DFT results

When Y2Ag4Ga3Si [Amm2] is calculated with MACE-MPA-0 (machine-learned potential), the polycrystalline shear wave velocity is 2.084 km s⁻¹ and the Debye temperature Θ_D from the average sound velocity is 257.0 K.

When W3NbTa2C4 [Pm] is calculated with PET-MAD-S 1.6 (machine-learned potential), the polycrystalline shear wave velocity is 3.110 km s⁻¹ and the Debye temperature Θ_D from the average sound velocity is 449.3 K.